crystal, system, functional, remark, result
"AlMe2Cl adsorbed on fluorinated monoclinic HfO2(-111), with 18.3 F per nm²", associative (non-dissociative) adsorption at 0.76 nm⁻², rev-vdW-DF2//r²SCAN+rVV10, "not checked against measurements; counts from the monomer, though the vapour can be largely dimers; the surface is metastable, as it has a lower form; a bond of the surface opens", E_ad (negative values indicate attraction to the surface) -1.16 eV
"polar o-Hf0.5Zr0.5O2 (Pca2_1) with a cation sublattice that is 12.5% V and 3.12% vacant, the vacancies compensating the V", "mechanically free, single SQS configuration Zr14Hf13V4O64, uniform polarization flip, spacer layers turn polar and polar layers turn into spacers", r²SCAN+rVV10, -, volume per cation site at the transition state 33.52 Å³; calculated electronic band gap (at the transition state) 1.98 eV
interstitial H inside the layer in free-standing monolayer 1T-PtSe2, -, r²SCAN+rVV10, -, charge state with the lowest formation energy at midgap E_F 0.00 e
Pt(CH2)(CH3)(a) → Pt(CH3)(a) + CH2(a) on the platinum (111) surface, -, RPBE//rev-vdW-DF2, this method puts whole depositions too far uphill, ΔE_rxn (species adsorbed separately) 0.43 eV
hydrogen–strontium neutral-atom pair in isolation, energetically lowest electronic state obtained, scalar-relativistic r²SCAN, -, HOMO energy at 0.05 Å -3.31 eV; HOMO energy at 0.07 Å -3.34 eV; HOMO energy at 0.1 Å -3.84 eV; HOMO energy at 0.125 Å -3.85 eV; HOMO energy at 0.15 Å -3.88 eV; HOMO energy at 0.2 Å -3.82 eV
Cu2O(100) with 5.6 bridging OH/nm² (model of native copper oxide), "reaction Mo(MeCp)(CO)2(NO) → C8H6MoNO3* + H* (by C-H scission; Mo(MeCp)(CO)2(NO) = dicarbonyl(methylcyclopentadienyl)(nitrosyl)molybdenum), A = 1.43 nm², P = 10 Pa", transition-state theory on HSE06-D3(BJ)//r²SCAN+rVV10, "r2SCAN+rVV10 missed its lab check on sticking probabilities; a by-product's leaving isn't counted; a lower path may exist; the product can fall back, so it assumes a further step that takes 1 s; with estimated vibrations", "log₁₀ of the net reaction rate per surface site (s⁻¹) at 150 °C, side reactions ignored -13.0; log₁₀ of the net reaction rate per surface site (s⁻¹) at 250 °C, side reactions ignored -13.2; log₁₀ of the net reaction rate per surface site (s⁻¹) at 350 °C, side reactions ignored -13.5; log₁₀ of the net reaction rate per surface site (s⁻¹) at 450 °C, side reactions ignored -13.7"
the reaction CNH* → NH* + C* on Ni/Si-terminated NiSi(111), -, RPBE//rev-vdW-DF2, -, forward activation barrier from the adsorbed reactant 1.49 eV
amorphous indium gallium zinc oxide with an atomic ratio of In:Ga:Zn = 1:1:2, "Zn atom (bonded to 4 O; 3.95 Å from the defect) at an O vacancy (charge 0; the missing O was bonded to 3 In and 1 Zn; nearest metals In at 1.8 Å, Zn at 1.8 Å, In at 2.2 Å, In at 2.9 Å and Zn at 3.7 Å)", HSE06 on r²SCAN geometries, such values missed their lab check; a learned potential made the glass, zinc-67 quadrupolar coupling C_Q 21.9 MHz